- an O vacancy near the interface of amorphous HfO2 on amorphous Al2O3, 4.1 Å into the amorphous HfO2 from interface 2, at a site bonded to 3 Hf: TASK (remark: one site in one model; shallow levels aren't counted; a lower structure may be missing) stable charge state at the VBM of amorphous HfO2 2 e, charge state of lowest formation energy at the conduction band minimum of amorphous HfO2 0.00 e
- O-deficient site (V_O) with 2 H added, close to the a-HfO2/a-SiO2 interface, 0.3 angstroms inside the HfO2 (amorphous) from interface 1: HSE06 hybrid DFT (remark: one site in one model; shallow levels aren't counted; the passivant doesn't stay bonded at the defect; a nearby site is lower; a lower state of another sort isn't counted) stable charge state at the VBM of amorphous HfO2 4 e, charge state of lowest formation energy at the conduction band minimum of amorphous HfO2 -2 e